DFT results

HfBaP2 (space group C2/m) / r²SCAN / volume per atom: 25 Å³/atom